Calculated properties

## B2NAs (space group P-4m2), at 6 GPa
r2SCAN results
V/N: 9.3 Å³/atom

## Ga3N2Sb (space group #119)
PBEsol results
V/N: 16.2 Å³/atom